DFT results

* La2Ti3O9 (space group C2/m): r²SCAN density 5.37 g/cm³, energy above competing phases 31 meV/atom, cohesive energy 6.94 eV/atom